crystal & space group & system & method & remark & result \\
\hline
Co3NiSi8 & Pm-3m, No. 221 & neutral silicon-on-cobalt antisite (SiCo), 24-atom supercell & LDA (VWN) & - & density of states within about 0.4 eV of the Fermi energy 0.251 states/eV per atom \\
Mg6Zn2BN & P4/mmm & - & PBE & - & density of states within about 0.4 eV of the Fermi energy 0.392 states/eV per atom \\
Si6CGe5 & P3m1, No. 156 & vanadium substituting for silicon (site 6 of 6), sublattice concentration 1/18 & PBEsol & - & density of states within about 0.4 eV of the Fermi energy 0.163 states/eV per atom; degree of spin polarisation around E_F 33.58 %; total spin magnetic moment of the cell 1.218 μ_B; maximum site-projected spin moment 1.138 μ_B \\
HfTiGeSi3 & C2 & neutral Hf-on-Ge antisite, 36-atom cell & PBEsol & - & density of states within about 0.4 eV of the Fermi energy 0.390 states/eV per atom \\
V2AlC MAX phase & P6_3/mmc, No. 194 & boron substituting for carbon (B_C), sublattice concentration 1/8 & PBEsol & - & density of states within about 0.4 eV of the Fermi energy 0.533 states/eV per atom \\
TaMoN2 & P3m1, No. 156 & tungsten substituting for molybdenum (WMo) (site 2 of 2), sublattice concentration 1/8 & PBEsol & - & density of states within about 0.4 eV of the Fermi energy 0.313 states/eV per atom \\
Ta2NbSi6 & C222 & neutral Nb vacancy, 36-atom cell & PBEsol & - & density of states within about 0.4 eV of the Fermi energy 0.304 states/eV per atom \\
RuCuAl4 & R-3m & neutral Ru vacancy, 24-atom cell & MS2 & - & density of states within about 0.4 eV of the Fermi energy 0.385 states/eV per atom \\
Ni3N & P6_322, No. 182 & neutral nitrogen vacancy (VN), 24-atom supercell & PBEsol & - & density of states within about 0.4 eV of the Fermi energy 1.000 states/eV per atom \\
TiTaSi4 & P21/m & - & rSCAN & - & density of states within about 0.4 eV of the Fermi energy 0.392 states/eV per atom \\
Nb2CP & P6_3/mmc, No. 194 & tantalum substituting for niobium (TaNb), sublattice concentration 1/16 & PBEsol & - & density of states within about 0.4 eV of the Fermi energy 0.339 states/eV per atom \\
RuRhAl2 & P4/mmm, No. 123 & copper substituting for rhodium (CuRh), sublattice concentration 1/8 & PBE & - & density of states within about 0.4 eV of the Fermi energy 0.322 states/eV per atom \\
Hf3ZrC3N & Pmmm, No. 47 & neutral carbon vacancy (VC) (next to 6 Hf), 32-atom supercell & revTPSS & - & density of states within about 0.4 eV of the Fermi energy 0.208 states/eV per atom \\
bcc Sn & - & - & PBE+D3 & doubtful & density of states within about 0.4 eV of the Fermi energy 0.552 states/eV per atom \\
TiMo2SiC4 & P3m1, No. 156 & neutral carbon vacancy (VC) (site 6 of 8), 48-atom supercell & LDA & - & density of states within about 0.4 eV of the Fermi energy 0.498 states/eV per atom \\
InAl3C3 & P-6m2 & N substituting for C (4-fold site), 8.33% N & PBE & - & density of states within about 0.4 eV of the Fermi energy 0.219 states/eV per atom \\
Heusler LiPd2Ge & Fm-3m, No. 225 & - & LDA & - & density of states within about 0.4 eV of the Fermi energy 0.439 states/eV per atom \\
ZrMoWN3 & Cmc2_1, No. 36 & - & BLYP & - & density of states within about 0.4 eV of the Fermi energy 0.303 states/eV per atom \\
TiCo2Al2 & I4mm & Ge substituting for Al (8-fold site), 25% Ge & PBEsol & - & density of states within about 0.4 eV of the Fermi energy 0.777 states/eV per atom; degree of spin polarisation around E_F 5.73 %; total spin magnetic moment of the cell 1.005 μ_B; maximum site-projected spin moment 0.246 μ_B \\
PtNiAl3 & Cm & under -0.5% of biaxial strain in the (11-20) plane & PBE & - & density of states within about 0.4 eV of the Fermi energy 0.235 states/eV per atom \\
HfTi4S3Se7 & P3m1, No. 156 & - & r2SCAN+rVV10 & - & density of states within about 0.4 eV of the Fermi energy 0.192 states/eV per atom \\
IrAg & P-6m2 & - & PBEsol & - & density of states within about 0.4 eV of the Fermi energy 1.048 states/eV per atom \\
Hf4CN3 & R-3m, No. 166 & neutral hafnium vacancy (VHf) (next to 6 N), 32-atom supercell & PBEsol & - & density of states within about 0.4 eV of the Fermi energy 0.229 states/eV per atom \\
pyrite-type IrO2 & - & - & PBEsol & doubtful & density of states within about 0.4 eV of the Fermi energy 0.607 states/eV per atom \\
ordered Sn0.5Ge0.5Te & Pmn2_1, No. 31 & bismuth substituting for tin (BiSn), 12.5% Bi doping & LDA & - & density of states within about 0.4 eV of the Fermi energy 0.145 states/eV per atom \\
C49 TiSi2 & Cmcm, No. 63 & - & LDA & - & density of states within about 0.4 eV of the Fermi energy 0.299 states/eV per atom \\
PtSSe & P2_1/m, No. 11 & - & GFN1-xTB (tight binding) & doubtful: it relaxed to a cell whose proportions differ from the given one's by over 8% & density of states within about 0.4 eV of the Fermi energy 0.112 states/eV per atom \\
Pd6GeSi2 & P31m, No. 157 & neutral palladium vacancy (VPd) (11-fold site), 27-atom supercell & PBEsol & - & density of states within about 0.4 eV of the Fermi energy 0.224 states/eV per atom \\
C54 TiGe2 & Fddd & Hf substituting for Ti, 12.5% Hf & PBEsol & - & density of states within about 0.4 eV of the Fermi energy 0.380 states/eV per atom \\
CaPd2Ge2 & I4/mmm, No. 139 & - & SCAN & - & density of states within about 0.4 eV of the Fermi energy 0.484 states/eV per atom \\
Ta3Ge2Si4 & C222, No. 21 & - & PBE & - & density of states within about 0.4 eV of the Fermi energy 0.305 states/eV per atom \\
ordered Ge1.5Si1.5C & R3m, No. 160 & gallium substituting for silicon (GaSi) (next to 3 C and 1 Si), sublattice concentration 1/12 & GFN1-xTB (tight binding) & - & density of states within about 0.4 eV of the Fermi energy 0.092 states/eV per atom \\